When In2Ga3As3Sb2 in Cm, monoclinic is calculated with revTPSS (remark: doubtful: it includes the strain energy of another functional's geometry), the energy of mixing from In5As3Sb2 and Ga5As3Sb2 in the Cm structure is 3.422 meV/atom.